Q: What does r²SCAN+rVV10 give for 5L MoSe2 (AbA/CaC/AbA/BcB/CaC) (atomic planes listed from the bottom, A/B/C for anions and a/b/c for cations) (remark: not checked against measurements)?
A: The mean electrostatic potential at layer 5's atoms minus layer 4's (from the bottom) is -55.9 mV and the electron transfer upward from layer 4 to layer 5 is 1.58 ×10¹² cm⁻².

Q: What does r²SCAN+rVV10 give for a 5-layer stack of InSe in AbbA BccB AbbA CaaC AbbA stacking (atomic planes listed from the bottom, A/B/C for anions and a/b/c for cations) (remark: not checked against measurements)?
A: The mean electrostatic potential at layer 5's atoms minus layer 4's (from the bottom) is -16.6 mV and the electron transfer upward from layer 4 to layer 5 is 0.46 ×10¹² cm⁻².

Task: estimate the r²SCAN+rVV10 result for a 6-layer stack of WSe2 in AbA BcB AbA CaC AbA BcB stacking (sites lettered from the bottom, anions in capitals) (remark: not checked against measurements).
Answer: mean electrostatic potential at layer 5's atoms minus layer 4's (from the bottom) -48.6 mV, electron transfer upward from layer 4 to layer 5 1.49 ×10¹² cm⁻², mean electrostatic potential at layer 6's atoms minus layer 5's (from the bottom) -55.0 mV and electron transfer upward from layer 5 to layer 6 1.50 ×10¹² cm⁻²